When the recoil ejection of O from the surface of rearranged form of bare β-Ga2O3(010) (kick 25° from the outward normal at a random open azimuth to the O atom, which has 2 O-Ga bonds to the surface and is outermost, 1.37 nm² cell at 0 K) is calculated with r2SCAN molecular dynamics (remark: not checked against measurements), the outward E_kin of O after escape (estimate for 9.37 eV recoil) is 0.35 eV and the outward E_kin of O after escape (estimate for 10.11 eV recoil) is 1.14 eV.